| Crystal | Symmetry | System | Method | Remark | Result |
|---|---|---|---|---|---|
| RbAuF₆ | R-3m | - | r2SCAN meta-GGA | doubtful: two programs disagree under PBEsol | energy of formation -1.7 eV per atom |
| GdCuSTe | R-3m | - | DFT (PBEsol) | - | volume 23 Å³ per atom |
| Li₂CdSiTe₄ | I-42m | [001] axis strained uniaxially by -2.25% | HSE06 hybrid DFT | - | calculated smallest direct gap 2.076 eV; energy relative to the unstrained cell 1.156 meV/atom; uniaxial stress, positive in tension -0.511 GPa |
| LaNiO₂ | P4/mmm | [001] axis strained uniaxially by +1.6% | PBEsol+SOC | - | net moment 0.0 μB per atom |